F-terminated amorphous Al2O3 (7.2 F nm⁻²), C atom (bonded to 2 F and C; C-F 1.30 Å, C-C 1.34 Å) of intact adsorbed hexafluorobutadiene, θ = 0.90 nm⁻² | HSE06 ΔSCF on r2SCAN+rVV10 geometries (remark: not checked against measurements; one small patch, and a learned potential made the glass; the surface is metastable, as it has a lower form) | C 1s binding energy minus that of C bonded to 2 F and C in gaseous C4F6: 0.35 eV
α-cristobalite SiO2(101) surface with 4.9 single silanol groups per nm², C atom (in C6H16NSi; bonded to 3 H and Si; one of 2 alike) of the adsorbed product of the step O-H* + SiMe3(NEt2) → O-SiMe2(NEt2)* + CH4, θ = 0.61 nm⁻² | HSE06 ΔSCF on r2SCAN+rVV10 geometries (remark: not checked against measurements; the product may have lower forms) | core-level C 1s binding-energy shift (relative to C bonded to 3 H and Si in gaseous SiMe3(NEt2)): 0.38 eV
hydroxylated monoclinic HfO2(001), with 7.6 bridging OH per nm², C atom (in C5HF6O2; bonded to O and 2 C; one of 2 alike) of reacted hexafluoroacetylacetone (enol) (split into C5HF6O2 (on Hf) and H (on O)), coverage 0.95 per nm² | r2SCAN ΔSCF on r2SCAN+rVV10 geometries (remark: not checked against measurements; other products may be lower; less sure, as electrons probably drifted into a level that the hole pulls down) | core-level C 1s binding-energy shift (relative to C bonded to O and 2 C in gaseous Hhfac, a mean over 2 such atoms): -1.86 eV | final-state (screening) part of the C 1s shift (relative to C bonded to O and 2 C in gaseous Hhfac, a mean over 2 such atoms): -1.22 eV
clean (0001) surface of ruthenium, C atom (bonded to H and 2 C, and to Ru of the surface; one of 4 alike) of intact adsorbed HfCp2Cl2, θ = 0.99 nm⁻² | RPBE ΔSCF on r2SCAN+rVV10 geometries (remark: not checked against measurements; partly dissociated, with a bond stretched by over 18%) | core-level C 1s binding-energy shift (relative to C bonded to H, 2 C and Hf in gaseous HfCp2Cl2, after adding the adsorbate-free surface's work function): -1.37 eV